First-principles data

Q: What does r²SCAN give for an O atom (bonded to 3 Ga; 3.86 Å from the defect) at interstitial H (charge +1; as a hydroxyl; nearest metals Ga at 2.3 Å, Zn at 2.7 Å, In at 2.7 Å, Ga at 2.9 Å and In at 2.9 Å) in amorphous 1:3:2 indium-gallium-zinc oxide (remark: such values missed their lab check; a learned potential made the glass)?
A: The NQCC C_Q for ¹⁷O is 6.54 MHz and the quadrupole asymmetry parameter η is 0.19.

Q: What does PBEsol + Landauer transport give for Cl segregated to the Σ17 (530)[001] symmetrical tilt grain boundary in body-centered cubic Mo (substitutional at Mo site, 3.46 solute atoms/nm²) (remark: the same calculation in r2SCAN missed its lab check on pure metals' clean boundaries; the solute changed the boundary's structure; may not be converged)?
A: The change in specific resistance relative to the clean grain boundary is 0.393 fΩ m², the RA is 1.20 fΩ m², the mean electron reflectivity is 59.9 % and the ballistic Landauer conductance per unit area is 0.4970 ×10¹⁵ S/m².